Simulation summary

Bi2CaMg2N6Zn (space group No. 1) | WC (remark: doubtful: it includes the strain energy of another functional's geometry) | energy of mixing from CaMg3Bi2N6 and CaZn3Bi2N6 in the P1 structure 5.447 meV/atom